Computed values

Within HSE06, Sb_Ga in IGZO (InGaZnO4) (P2/m, No. 10) (Ga and Zn ordered in rows, charge +1, spin 1/2, about Cs symmetry, nucleus: Sb with 5 O at 1.94 to 2.15 Å, part of the defect and with the most spin) (remark: this charge is never the stable one) is found to have a ¹²¹Sb quadrupolar coupling constant CQ of 105 MHz, a ηQ of 0.15, a spin-up minus spin-down electron count in the atom's Voronoi cell of 0.294 electrons, a net s-electron spin within the atom's projector augmented-wave sphere of 0.236 electrons, an integrated p spin density inside the atomic PAW sphere of 0.023 electrons and a Nd↑ − Nd↓ in the atom's PAW sphere of 0.004 electrons.
Within r²SCAN on HSE06 geometries, Sb on Si's site in Si2N2O (Cmc21) (charge 0, spin 1/2, about C1 symmetry, nucleus: Sb with 1 O at 1.98 Å and 3 N at 1.99 to 2.02 Å, part of the defect and with the most spin) is found to have a ¹²¹Sb quadrupolar coupling constant CQ of 173 MHz and a spin-up minus spin-down electron count in the atom's Voronoi cell of 0.375 electrons.
Sb_N in β-silicon nitride (charge -1, spin 1/2, on the N site with 3 Si at a mean 1.74 Å, about Cs symmetry, nucleus: Sb with 3 Si at 2.36 to 2.39 Å, part of the defect, 2.36 Å from the atom with the most spin) was studied in DD-PBE0 on HSE06 geometries (remark: this charge is never the stable one), where its ¹²¹Sb quadrupolar coupling constant CQ equals 387 MHz and its spin-up minus spin-down electron count in the atom's Voronoi cell equals 0.006 electrons.